Calculated properties

cubic Sc6Cu16Al7 [Fm-3m], hydrogen interstitial defect | r2SCAN | binding energy for single-H insertion: 1.09 eV | change in cell volume induced by one extra hydrogen atom: -3.1 Å^3 | M_tot(host cell + one H atom) − M_tot(host cell): -1 μ_B